First-principles data

## Ge dangling bond (backed by two Si and one Ge) with added SH near the interface of SiO2 on relaxed Si0.25Ge0.75(001), in the Si0.25Ge0.75, 1.4 Å away from interface 1
HSE06 results
remark: one site in one model; shallow levels aren't counted; a lower structure may be missing; its depth differs with its charge
charge state with the lowest formation energy at every Fermi level in the Si0.25Ge0.75 gap: 0.00 e